DFT results

Within DFT-r2SCAN, B on Ga's site next to interstitial H in wurtzite GaN (P63mc) (charge +1) is found to have a mean Bader charge per atom for 3 N atoms lying 1.8 Å from the defect center of -1.82 e, a net atomic charge from Bader analysis for one N atom 1.9 Å from the center of the defect of -1.48 e, a mean Bader charge per atom for 4 Ga atoms lying 3.0 Å from the defect center of 1.62 e, a mean Bader charge per atom for 3 Ga atoms lying 3.1 Å from the defect center of 1.61 e, a net atomic charge from Bader analysis for one N atom 3.1 Å from the center of the defect of -1.60 e and a mean Bader charge per atom for 2 Ga atoms lying 3.4 Å from the defect center of 1.61 e.

A vacancy of N in h-BN (P63/mmc) (at the measured lattice, charge +1) was studied in DFT-r2SCAN (remark: the vacancy's electrons may be shared out unevenly), where its mean Bader charge per atom for 2 N atoms lying 3.6 Å from the defect center equals -2.22 e.

An N atom (in C6H18N3Ti; bonded to 2 C and Ti; one of 3 alike) of the adsorbed product of the step Si-H* + Ti(NMe2)4 → Si-Ti(NMe2)3* + HNMe2 on Si(100)-(2×1):H with H–Si–Si–H dimers (0.85 nm⁻² coverage) was studied in r2SCAN on r2SCAN+rVV10 geometries (remark: the product may have lower forms), where its ground-state q_Bader(N) equals -1.26 e, its Bader charge of N with the core hole (hole charge included) equals -1.18 e and its number of electrons gained by the adsorbate on core-hole formation from Bader analysis, which overestimates the charge transfer equals 0.24.

A surface N atom (bonded to 3 H and Al; donating an H bond to Br, donating 2 H bonds to N; 0.1 Å below the adsorbate-free surface's top heavy atom) beside reacted HBr (split into Br (with no bond to the surface) and H (on N)) on AlN(0001), with NH2 on three in four of the top Al atoms and NH3 on the rest (coverage 1.00 per nm²) was studied in r2SCAN on r2SCAN+rVV10 geometries (remark: the slab has an unscreened polarization field; other products may be lower), where its ground-state q_Bader(N) equals -1.53 e and its Bader charge of N with the core hole (hole charge included) equals -1.43 e.